Calculated properties

Compound; Symmetry; System; Theory; Remark; ΔE_sub [eV]
ordered GaP0.25As0.75; Pm; Ge_As center (site 5 of 6), 1 out of 12; DFT-PBEsol; -; 1.1
Y6NiBr10; P-1; Te substituting for Br (site 4 of 5), 1 in 20; DFT-r2SCAN; -; 1.6
TaMo3Se8; Pmm2; P_Se center (site 3 of 4), 1 out of 16; HSE06+D3(BJ); doubtful: the cells may differ in a second way, such as a distortion that only some of them made, so their differences needn't come from the stated change; 1.4
Cu2SiS3; Fdd2; Te_S center (site 3 of 3), 1 out of 12; DFT-r2SCAN; -; 1.2
Ga2SiS; I-42d; Zn substituting for Ga, 1 in 20; DFT (LDA); doubtful: it includes the strain energy of another functional's geometry; 0.8
Hf8C3N4; C2/m; Ge_C center (site 1 of 2), 1 out of 6; DFT-PBEsol; -; 4.1
YCu4Al2; I4/mmm; Au_Cu center, 1 out of 16; DFT-r2SCAN; -; -0.5
Ba2Ag4Ga3Al; C222; Cu_Ag center (site 1 of 3), 1 out of 12; rev-vdW-DF2; doubtful: it includes the strain energy of another functional's geometry; 0.1
chalcopyrite ZnSnAs2; -; Te_Zn center, 1 out of 8; DFT-HSE06; doubtful; 4.0
ilmenite-type CuVO3; R-3; Ir substituting for V, 1 in 8; DFT-HSE06; doubtful: it includes the strain energy of another functional's geometry; 7.0
ordered BeSe0.5Te0.5; I-42d; I_Te center, 1 out of 16; DFT (LDA); doubtful: it includes the strain energy of another functional's geometry; 1.2
Ca2PdZn4Si3; P-4m2; Ag_Zn center (site 1 of 3), 1 out of 12; SevenNet-l3i5 (machine-learned potential); -; 0.2
ZrIrNiAl; F-43m; Cd_Al center, 1 out of 8; DFT-r2SCAN; -; 1.4
Ti6Al2N; P-3m1; Ge_Al center, 1 out of 6; DFT-r2SCAN; -; -0.5
Sc5Te8; C2/m; Se substituting for Te (site 2 of 3), 1 in 16; LAK; doubtful: it includes the strain energy of another functional's geometry; -0.8
Mg3Y2Cu; R-3m; Lu_Y center, 1 out of 8; SG4; -; 0.1
Mg2YPt9; P4/mmm; Cd_Mg center, 1 out of 4; DFT-HSE06; doubtful: it includes the strain energy of another functional's geometry; 1.6
NbMoS2Se2; -; As_S center (next to 1 Mo and 2 Nb) in a sheet, 1 out of 12; DFT-r2SCAN; -; 2.2
In6NP5; Pmm2; Sn substituting for In (site 4 of 4), 1 in 12; DFT (LDA); doubtful: it includes the strain energy of another functional's geometry; 0.6
Y2TaPt9; P4/mmm; Zr substituting for Y, 1 in 4; DFT-PBEsol; -; -0.2
ordered In0.5Ga0.5Sb; Pmn2_1; Hg_In center (site 2 of 2), 1 out of 8; r2SCAN+rVV10; doubtful: it includes the strain energy of another functional's geometry; 0.9
ZrNb2CN2; P-3m1; Pb_Zr center, 1 out of 4; mBEEF; doubtful: it includes the strain energy of another functional's geometry; 6.6
La2TiRh4Si3; C222; Pb_Si center (4-fold site), 1 out of 9; r2SCAN+SOC; doubtful: it includes the strain energy of another functional's geometry; 1.4
TiAl; Pmma; Zr substituting for Ti (next to 6 Al and 6 Ti), 1 in 16; DFT-r2SCAN; -; 0.3